DFT results

HSE predicts that the (010) SnPbSTe surface (space group P2_1/m, No. 11) (film thickness 10.8 Å) has an electron affinity (EA) of 3.72 eV.

LDA gives a 2D slab of boron monoselenide (space group Fmm2, No. 42) (number of layers: 4) an electron affinity (EA) of 3.46 eV.

LDA predicts that the (10-10) Cu2AuY3Mg3 surface (space group P-62m, No. 189) (film thickness 19.2 Å) has a WF of 3.29 eV.

optB88-vdW gives a 2D slab of Ta2CSb2 (space group R-3m, No. 166) (1L) (remark: doubtful) a WF of 4.54 eV.

GGA-PBEsol gives the (100) NpOS surface (space group P4/nmm, No. 129) (film thickness 5.6 Å) (remark: doubtful) a WF of 4.67 eV.

r²SCAN+SOC gives the (10-10) surface of Ba2MgF6 (space group P-3m1) (19.9 Å film) (remark: doubtful) a calculated VBM–CBM gap of 5.90 eV.

LAK gives K2RbFrBr3Cl (space group Pm, No. 6) (remark: doubtful: it includes the strain energy of another functional's geometry) a mixing enthalpy with respect to P2/m FrRbK2Cl4 and P2/m FrRbK2Br4 of 1.396 meV per atom.

vdW-DF-C09 predicts that the (110) Ti3Ca2O8 surface (space group C2/m, No. 12) (film thickness 15.7 Å) has an electron affinity (EA) of 3.10 eV.